formula & symmetry & method & result \\
\hline
Li$_{2}$Au$_{3}$Sn & #164 & DFT (r2SCAN) & enthalpy of formation -0.42 eV per atom \\
Re3BeAlSi4 & I4mm & time-dependent LDA & main EELS peak energy (TDDFT) 22.4 eV \\